First-principles data

crystal  space group  functional  volume [Å³/atom]
SnCs<sub>2</sub>Cl<sub>3</sub>I<sub>3</sub>  R3m, #160  SevenNet-l3i5+D3(BJ) (machine-learned potential)  38